Simulation summary

La2Au2GeIn in P3m1 by DFT (PBE) → formation energy -0.8 eV atom⁻¹
Nd2OsFe6Ge4 in R-3m by DFT (PBE) → formation energy 0.0 eV atom⁻¹
Sr2SnTiO6 in P4/mmm by SevenNet-l3i5 (machine-learned potential) → formation energy -2.7 eV atom⁻¹
GeInGaSe4 in I-4m2 by DFT (PBE) → formation energy -0.3 eV atom⁻¹